{"formula": "HF-modified H:Si(100)-(2×1) (0.8 added HF/nm², originally one H per dimer atom)", "case": "recoil ejection of F from the surface, T = 0 K, cell area A = 1.18 nm², outward recoil ⊥ surface, outermost F bound to 1 surface Si", "xc": "r²SCAN molecular dynamics", "remark": "not checked against measurements", "estimated outward kinetic energy of the ejected F atom after a recoil of 7.33 eV [eV]": 0.21, "estimated outward kinetic energy of the ejected F atom after a recoil of 8.65 eV [eV]": 1.83}
{"formula": "clean Cu(111) + 4.6 F/nm²", "case": "recoil ejection of F from the surface, outermost F atom with 3 F-Cu bonds to the surface, recoil along the outward surface normal, 0.66 nm² cell, 0 K", "xc": "r²SCAN molecular dynamics", "remark": "not checked against measurements; the fragment may still share charge with the slab where its flight was stopped", "estimated outward kinetic energy of the ejected F atom after a recoil of 4.279 eV [eV]": 0.12}